Formula & Symmetry & Method & Theoretical E$_{gap}$ [eV] \\
\hline
Cu$_{3}$TlS$_{2}$ & P-3m1 & HSE06 & 1.78 \\